| formula | case | functional | remark | net Pt growth per cycle (100 °C) [atoms/nm²] | net Si growth per cycle (100 °C) [atoms/nm²] | net Pt growth per cycle (200 °C) [atoms/nm²] | net Si growth per cycle (200 °C) [atoms/nm²] |
|---|---|---|---|---|---|---|---|
| thermally activated ALD of PtSi using PtF6/SiCl4/H2 cycles on PtSi(011) terminated by silicon (cell edges b < a < c) | doses: 10 Pa for 2 s then 100 Pa for 10 s then 100 Pa for 10 s, with 5 s purges | a mean-field microkinetic model on rev-vdW-DF2 (worse than guessing on published processes) | this model missed its lab check; saturation is unsure, as dense layers rebuild the surface; no growth of PtSi; that may be false, as this functional puts deposition too far uphill | 0.00 | 0.00 | 0.00 | 0.00 |